Within HSE06, TlSe-type InKS2 is found to have a calculated E_g of 3.27 eV.